HSE06@PBE predicts that magnesium metasilicate(1 0 0) surface [C2/m, No. 12] (12.6 Å thick) has a calculated minimum direct band gap of 6.463 eV. When bulk MgSiO3 (enstatite, Pbca) is measured, the band gap is 8.8 eV (300 K, normal-incidence specular reflectance). HSE06 predicts that a sheet of Sb2Se3 [Pnma] (2 layers) has a calculated minimum direct band gap of 1.355 eV. Experimentally, bulk Sb2Se3 (orthorhombic, Pnma) has a smallest direct gap of 1.17 eV (298 K).